Computed values

orthorhombic La2SeS3 [No. 44] / DFT (LDA) (remark: doubtful: it includes the strain energy of another functional's geometry) / formation energy -1.89 eV per atom
triclinic Cd3HgZn2Se6 [No. 1] / DFT-PBEsol / formation energy -0.53 eV per atom